{"compound": "Al", "space_group": "Fm-3m", "system": "under uniaxial tension along [210], all other stress components relaxed", "method": "r2SCAN", "volume change (at 1% tensile strain) [%]": 0.4, "volume change (at 2.5% tensile strain) [%]": 1.0, "volume change (at 5% tensile strain) [%]": 2.2, "volume change (at 7.5% tensile strain) [%]": 3.3, "volume change (at 10% tensile strain) [%]": 4.2, "volume change (at 12.5% tensile strain) [%]": 4.9}
{"compound": "WSi2", "space_group": "I4/mmm", "system": "C11b structure, in compression along [001], other stresses relaxed", "method": "r2SCAN", "volume change (at 12% compressive strain) [%]": -7.6, "volume change (at 14% compressive strain) [%]": -8.3, "volume change (at 16% compressive strain) [%]": -8.3}
{"compound": "Ga2O3", "space_group": "C2/m", "system": "monoclinic β-Ga₂O₃ type, a > c > b, β = 104°, under uniaxial compressive stress along [010]", "method": "r2SCAN", "volume change (at 0.8% compressive strain) [%]": -0.3, "volume change (at 2% compressive strain) [%]": -0.9, "volume change (at 4% compressive strain) [%]": -1.9, "volume change (at 6% compressive strain) [%]": -2.9, "volume change (at 8% compressive strain) [%]": -3.8, "volume change (at 10% compressive strain) [%]": -4.9}
{"compound": "ZrN", "space_group": "Fm-3m", "system": "(111)[11-2] shear loading, all other σij = 0", "method": "r2SCAN", "remark": "past the first instability in r2SCAN", "volume change (at 28% shear strain) [%]": 6.3, "volume change (at 31.5% shear strain) [%]": 7.8, "volume change (at 35% shear strain) [%]": 9.5, "volume change (at 38.5% shear strain) [%]": 11.6, "volume change (at 42% shear strain) [%]": 13.8, "volume change (at 45.5% shear strain) [%]": 16.4}
{"compound": "AlN", "space_group": "P6_3mc", "system": "ordered substitutional alloy with Fe occupying 1/8 of the Al sites, wurtzite phase, neutral Al7FeN8 cell with P3m1 symmetry, under uniaxial tensile stress in the [0001] direction", "method": "r2SCAN", "volume change (at 15% tensile strain) [%]": 11.3, "volume change (at 17.5% tensile strain) [%]": 14.0}
{"compound": "InP", "space_group": "F-43m", "system": "ordered substitutional alloy with Ga occupying 1/4 of the In sites, charge-neutral In3GaP4 cell with P-43m symmetry, under [111] uniaxial tensile stress, remaining stresses zero", "method": "r2SCAN", "volume change (at 13.2% tensile strain) [%]": 9.2, "volume change (at 14.1% tensile strain) [%]": 9.9, "volume change (at 14.6% tensile strain) [%]": 10.3, "volume change (at 14.8% tensile strain) [%]": 10.6, "volume change (at 15% tensile strain) [%]": 10.7}
{"compound": "GaN", "space_group": "P6_3mc", "system": "wurtzite, (0001)[1-100] shear, all other stress components relaxed", "method": "r2SCAN", "volume change (at 21% shear strain) [%]": -1.0, "volume change (at 24.5% shear strain) [%]": -1.4, "volume change (at 28% shear strain) [%]": -1.9, "volume change (at 31.5% shear strain) [%]": -2.5, "volume change (at 33.3% shear strain) [%]": -2.7, "volume change (at 35% shear strain) [%]": -3.0}
{"compound": "CoSi2", "space_group": "Fm-3m", "system": "fluorite-type structure, under a constant hydrostatic pressure of 8 GPa, in shear on (001) along [110], other stresses relaxed, stress and strain counted from the hydrostatic state", "method": "r2SCAN", "volume change (at 1.4% shear strain) [%]": 0.0, "volume change (at 3.5% shear strain) [%]": 0.0, "volume change (at 7% shear strain) [%]": 0.1, "volume change (at 10.5% shear strain) [%]": 0.2}
{"compound": "Si", "space_group": "Fd-3m", "system": "ordered substitutional alloy with Zn occupying 1/16 of the Si sites, charge-neutral Si15Zn cell with F-43m symmetry, under [111] uniaxial tensile stress, remaining stresses zero", "method": "r2SCAN", "volume change (at 15% tensile strain) [%]": 9.2, "volume change (at 17.5% tensile strain) [%]": 11.2, "volume change (at 20% tensile strain) [%]": 13.2, "volume change (at 22.5% tensile strain) [%]": 15.3}
{"compound": "NiAl", "space_group": "Pm-3m", "system": "(112)[-1-11] shear loading, all other σij = 0", "method": "r2SCAN", "volume change (at 1.4% shear strain) [%]": 0.0, "volume change (at 3.5% shear strain) [%]": 0.1, "volume change (at 7% shear strain) [%]": 0.2, "volume change (at 10.5% shear strain) [%]": 0.3, "volume change (at 14% shear strain) [%]": 0.5, "volume change (at 17.5% shear strain) [%]": 0.6}
{"compound": "LiNbO3", "space_group": "R3c", "system": "LiNbO3-type structure, in shear on (0001) along [-1100], other stresses relaxed", "method": "r2SCAN", "volume change (at 18.9% shear strain) [%]": 4.7, "volume change (at 21% shear strain) [%]": 6.4, "volume change (at 24.5% shear strain) [%]": 9.4}
{"compound": "Ge", "space_group": "Fd-3m", "system": "in shear on (111) along [11-2], other stresses relaxed", "method": "r2SCAN", "volume change (at 1.4% shear strain) [%]": 0.0, "volume change (at 3.5% shear strain) [%]": 0.0, "volume change (at 7% shear strain) [%]": 0.0, "volume change (at 10.5% shear strain) [%]": 0.0, "volume change (at 14% shear strain) [%]": -0.1, "volume change (at 17.5% shear strain) [%]": -0.3}